Simulation summary

[r²SCAN+rVV10] wurtzite CdTe, +3% biaxial strain in the (0001) plane, other dimensions held: conduction-band effective mass = 0.08 mₑ [measured: unstrained CdTe (zincblende, F-43m): electron mass 0.11 m_e (300 K)]
[DFT (PBEsol)] InSc2YN4 (P2/m, no. 10), +3.6% biaxial strain in the (001) plane: conduction-band effective mass = 0.29 mₑ